Within GGA-PBE, the NaTl-type InNa(001) surface (9.3 Å thick film) is found to have a surface energy of 0.42 J/m2.
Within PET-OMat-S (machine-learned potential), the TaLuO4(001) surface in #13 (10.5 Å thick film) is found to have a surface energy of 1.28 J/m2.
Within WC, the Ag3Li(100) surface in #139 (8.0 Å thick film) (remark: doubtful: it includes the strain energy of another functional's geometry) is found to have a surface energy of 1.01 J/m2.
Within LDA, the (10-10) surface of hcp La in P63/mmc (6.3 Å film) (remark: doubtful: it includes the strain energy of another functional's geometry) is found to have a surface energy of 0.89 J/m2.
the ordered Hf0.5Ti0.5B(100) surface in #31 (7.8 Å thick film) was studied in GGA-PBEsol, where its surface energy equals 3.20 J/m2.
the ordered Zr0.4Ti0.6N(100) surface in #12 (9.0 Å thick film) was studied in SevenNet-l3i5 (machine-learned potential), where its surface energy equals 2.40 J/m2.
Within PET-OMAD-S (machine-learned potential), the (100) surface of HfTiMo2Si4 in C2/m (18.8 Å film) is found to have a surface energy of 2.41 J/m2.
the TaNaO3(11-20) surface in #161 (11.0 Å thick film) was studied in CHGNet 0.3.0 (machine-learned potential), where its surface energy equals 0.84 J/m2.